Simulation summary

* isolated Cu adatom on Ta(110) whose top layer contains Cr at a fraction of 1/4: DFT (PBEsol) (remark: the added element's arrangement is assumed) d(ad–Cr), shortest, most stable site 2.38 angstrom, height above the topmost atom of the clean surface at the most stable adsorption site 1.67 angstrom, Bader charge at the lowest-energy site -0.42 e, magnitude of the adatom's Hirshfeld magnetic moment (spin only) at the lowest-energy site 0.00 μB